According to HSE06 hybrid DFT, a substitutional scandium impurity at the hafnium site in ordered Hf0.5Zr0.5O2 (space group Pc) (polar orthorhombic phase, Hf and Zr in alternate (001) planes, charge 0, spin 1/2, about C1 symmetry, nucleus: O with 2 Hf at 2.03 to 2.22 Å and 1 Zr at 2.16 Å, 2.58 Å from the atom with the most spin) (remark: a lower, rearranged state exists) has an isotropic ¹⁷O hyperfine coupling a of -14.2 MHz, an axial ¹⁷O hyperfine coupling b (A∥ = a + 2b) of -14.6 MHz, a quadrupole coupling eQVzz/h of ¹⁷O of 2.01 MHz, a field-gradient asymmetry η of 0.77, a net spin on the atom (in its Voronoi cell) of 0.083 electrons and a net s spin on the atom (in its PAW sphere) of 0.002 electrons. At the r2SCAN+rVV10 level, a surface Si atom (bonded to 3 N, and to N of the adsorbate; 0.2 Å below the adsorbate-free surface's top heavy atom; one of 2 alike) beside intact adsorbed Ta(NtBu)(NEt2)3 on beta-Si3N4 (0001) (clean surface) (surface concentration Γ = 0.67 nm⁻²) (remark: the surface is metastable, as it has a lower form) shows a shortest bond length Si-N of 1.64 Å, a longest bond length Si-N of 1.82 Å and a bond length Si-N (to the adsorbate) of 1.86 Å. At the HSE06 hybrid DFT level, a substitutional gold impurity at the boron site in cubic boron nitride shows a distance from the Au atom to its nearest neighbour, N (charge +1) of 1.92 Å, a displacement of the Au atom from the lattice site (charge +1) of 0.01 Å, a distance from the Au atom to its nearest neighbour, N (charge 0) of 1.92 Å, a displacement of the Au atom from the lattice site (charge 0) of 0.09 Å, a distance from the Au atom to its nearest neighbour, N (charge -1) of 1.94 Å and a displacement of the Au atom from the lattice site (charge -1) of 0.04 Å. According to LAK on r2SCAN geometries, an In atom (bonded to 5 O; 2.68 Å from the defect) at interstitial H (charge -1; as a hydroxyl; nearest metals Zn at 2.4 Å, Ga at 2.6 Å, In at 2.7 Å, In at 2.8 Å and Ga at 3.0 Å) in amorphous In-Ga-Zn-O (In:Ga:Zn = 2:3:1) (remark: such values missed their lab check, which had only other elements; a learned potential made the glass; it may ionize in a larger cell; metals trap two of the electrons, and in HSE06 such forms are almost never as stable as charge +1) has a quadrupole coupling C_Q of ¹¹⁵In of -185 MHz. At the rev-vdW-DF2 level, the reaction NH2* → NH* + H* on Al-terminated D023-ZrAl3(110) (remark: not checked against measurements) shows a reaction energy (each species adsorbed separately) of 0.17 eV. At the r2SCAN+rVV10 level, one adsorbed W atom on a (111)-oriented Ag substrate compressed by 3% along both in-plane directions shows a distance to the nearest Ag atom (at the easiest hop's saddle) of 2.72 Å, a height above the clean surface's outermost atom (at the easiest hop's saddle) of 2.17 Å, a Bader charge (at the easiest hop's saddle) of 0.25 e and a magnitude of its Hirshfeld spin moment (at the easiest hop's saddle) of 4.40 μB. At the HSE06-D3(BJ) on r2SCAN+rVV10 geometries level, 6-layer WS2 in AbA BcB CaC BcB CaC BcB stacking (site order: bottom to top, uppercase = anion) (remark: not checked against measurements) shows an electrostatic potential step (vacuum above minus below) of -49.3 mV and an out-of-plane 2D polarization (positive upward) of -0.437 pC/m. According to B3LYP-D4/C-PCM, aqueous H2O2/HF oxidation of the Si-H bond, with Si(OSiH3)2(SiH3)-H as a cluster model of the native oxide of silicon (multi-step oxidation pathway, 3 extra explicit waters, 1 mol L⁻¹ pre-associated etchant) (remark: this method missed its lab check) has a Gibbs energy rise at 25 °C (between the two points that set ωB97M-V's barrier) of 111.3 kJ/mol. At the HSE06 hybrid DFT level, Ca on Ga's site next to Ge on Ga's site in β-Ga2O3 (space group C2/m) (charge +1, spin 1/2, on the Ga site with 4 O at a mean 1.84 Å and the Ga site with 6 O at a mean 2.00 Å, about C1 symmetry, nucleus: Ga with 4 O at 1.81 to 1.91 Å, 1.91 Å from the atom with the most spin) (remark: the isotropic part lacks core polarization) shows an isotropic ⁶⁹Ga hyperfine coupling a of -73.7 MHz and an axial ⁶⁹Ga hyperfine coupling b (A∥ = a + 2b) of 1.86 MHz. According to HSE06 hybrid DFT, a substitutional oxygen impurity at the carbon site paired with hydrogen at an interstitial site in 4H-carborundum (at the k site of the C sublattice, magnetization 1 μB (charge state 0) and 0 μB (charge state -1), metastable geometry in charge state 0) (remark: such values missed their lab check) has a relaxation energy (charge 0, from the geometry of charge -1) of 1.46 eV. At the LAK on r2SCAN geometries level, a Zn atom (bonded to 5 O; 3.58 Å from the defect) at an O vacancy holding one H (charge -1; as H on metal; the missing O was bonded to 1 In, 1 Ga and 1 Zn; nearest metals Ga at 1.8 Å, Zn at 2.5 Å, In at 2.6 Å, Zn at 3.0 Å and In at 3.5 Å) in amorphous In-Ga-Zn-O (In:Ga:Zn = 4:2:3) (remark: such values missed their lab check; a learned potential made the glass; it may ionize in a larger cell; metals trap two of the electrons, and in HSE06 such forms are almost never as stable as charge +1; the sign means little, as η is near 1) shows a quadrupole coupling C_Q of ⁶⁷Zn of -12.9 MHz. According to rev-vdW-DF2//r2SCAN+rVV10, CO adsorbed on InP(100)-(2×2), ending in P dimers with one H each (coverage 0.72 per nm², reacted: its C on 2 P, inserted into a surface bond, and in the surface 1 P-P bond opened) (remark: not checked against measurements; other products may be lower) has a reactive adsorption energy from the gas (negative if exothermic) of -0.37 eV. At the r2SCAN meta-GGA level, Sr-doped polar orthorhombic (Pca2_1) ZrO2 with Sr on 3.12% of cation sites, compensating vacancies on 1.56% and uncompensated vacancies on 1.56% of the O sites (zero external stress, random alloy modelled by one Zr31SrO62 SQS) (remark: not checked against measurements) shows a mean static permittivity (at fixed strain) of 26.3, a mean optical permittivity of 5.16, a static permittivity along the long axis a (at fixed strain) of 22.2, a static permittivity along b (at fixed strain) of 27.6 and a static permittivity along the polar axis c (at fixed strain) of 29.1. According to binary-encounter-Bethe (BEB) theory on G0W0 levels//ωB97X-D3(BJ), gaseous CH2FI (name: fluoroiodomethane) (remark: not checked against measurements) has a total electron-impact ionization cross section at 12 eV of 0.722 Å², a total electron-impact ionization cross section at 15 eV of 1.99 Å², a total electron-impact ionization cross section at 20 eV of 3.87 Å², a total electron-impact ionization cross section at 30 eV of 6.53 Å², a total electron-impact ionization cross section at 50 eV of 8.52 Å² and a total electron-impact ionization cross section at 70 eV of 8.86 Å². At the RPBE//rev-vdW-DF2 level, *CH3CCH2 → *CH2CCH2 + *H on NiAl(100) (Al-terminated) shows an activation barrier from the adsorbed reactant of 1.04 eV. At the r2SCAN on r2SCAN+rVV10 geometries level, a Mo atom (in Cl2MoO2; bonded to 2 O and 2 Cl, and to 2 O of the surface) of reacted MoO2Cl2 (split into Cl2MoO (on O) and O (on Si)) on Si(111), with one OH on each top Si atom (coverage 0.87 per nm²) (remark: an idealized termination; other products may be lower; less sure, as electrons probably drifted into a level that the hole pulls down) shows a Bader charge of Mo (with the core hole, counting its charge) of 1.90 e and an adsorbate's gain of Bader electrons with the core hole (which overstates the charge transfer) of 0.40.